DFT results

ScLaC2 in P2_1/m
functional: r2SCAN+rVV10
formation energy from the elements: -0.33 eV/atom

ScCoNiF7 in P2_1/c
functional: r2SCAN+U
average volume per atom: 12.2 Å3/atom

(201) AuReTa6 surface in Pm-3
functional: r2SCAN meta-GGA
electron work function: 4.36 eV

FeCoSr4N4 in P4/mmm
functional: r2SCAN meta-GGA
formation energy from the elements: -0.65 eV/atom

TiIn8CaNa10S20 in P2
functional: HSE06 hybrid DFT
mass per unit volume: 3.75 g/cm³
E_hull (compound itself excluded from the hull): 27 meV/atom

V3Cu2 in I4/mmm
functional: r2SCAN meta-GGA
average volume per atom: 12.8 Å3/atom

KFr2Sb in F-43m
functional: r2SCAN+rVV10
total magnetic moment per atom: 0.00 Bohr magnetons per atom

zeta-V2O5
functional: r2SCAN meta-GGA
total magnetic moment per atom: 0.00 Bohr magnetons per atom